First-principles data

With rVV10, we obtain for a free-standing 2D crystal of BiTaS2Se2 (Cm, No. 8) (number of layers: 2) (remark: doubtful) an average DOS within approximately ±0.2 eV of the Fermi level of 0.255 states/eV per atom.
With GGA-PBEsol, we obtain for the (110) surface plane of L10 PdNi (7.5 Å slab) a surface energy of 2.10 J m-2.
Calculations on the (010) surface plane of Ge3SSeTe (Cm, No. 8) (8.0 Å slab) with RPBE yield a CBM depth below vacuum of 3.89 eV.
Calculations on the (001) surface plane of KSbO2 (C2/c, No. 15) (11.5 Å slab) with GGA-PBEsol yield a CBM depth below vacuum of 2.64 eV.
With optB86b-vdW, we obtain for SnGe4C (P3m1, No. 156) an average DOS within approximately ±0.4 eV of the Fermi level of 0.205 states/eV per atom.
With r²SCAN, we obtain for the (100) surface plane of WPt3 (I4/mmm, No. 139) (3.9 Å slab) an average DOS within approximately ±0.2 eV of the Fermi level of 0.766 states/eV per atom.
Measurements on As (R-3m) find a work function of 4.72 eV (photoelectric). Calculations on a free-standing 2D crystal of gray As (R-3m, No. 166) (number of layers: 3) with PBE+D3(BJ) (remark: doubtful) yield an E_vac − EF of 4.31 eV.
With GGA-PBE, we obtain for Sr substituting for Ca in CaB6 (Pm-3m) (1 in 8) a lattice parameter along the a axis of 4.154 Å, a ⟨dNN⟩ (dopant site, 24-fold coordination) of 3.062 Å and a ΔV_atom/V_atom of 0.461 %.
With MACE-MPA-0 (machine-learned potential), we obtain for Ti3GeO8 (P3m1, No. 156) (remark: doubtful: the cell and its end members may not have kept one structure) a mixing energy relative to TiO2 and GeO2 in the P63/mmc structure of -21.06 meV per atom.
Calculations on the (100) surface plane of D023-ZrGa3 (6.0 Å slab) with WC yield a calculated bandgap of 0.00 eV.
Calculations on the (001) surface plane of K3Cl2Br (Immm, No. 71) (20.7 Å slab) with PBE+D3 yield a CBM depth below vacuum of 1.42 eV.
With GGA-PBE, we obtain for the (001) surface of diamond cubic Si (Fd-3m) (13.6 Å film, hydrogen-capped) a CBM depth below vacuum of 3.92 eV.